Calculated properties

Task: estimate the r2SCAN+rVV10 result for YO2H2Cl (space group P2_1/m, no. 11).
Answer: shear modulus 29 GPa and Young's modulus 75 GPa

Task: estimate the DFT (r2SCAN) result for SnBeAsP (space group Cc, no. 9).
Answer: shear modulus 51 GPa and Young's modulus 124 GPa

Task: estimate the r2SCAN+rVV10 result for ordered FrSr0.75Ca0.25Bi (space group Pm, no. 6).
Answer: shear modulus 11.2 GPa and Young's modulus 28.5 GPa

Task: estimate the r2SCAN+rVV10 result for BeTiN2 (space group P-4m2).
Answer: shear modulus 79 GPa and Young's modulus 209 GPa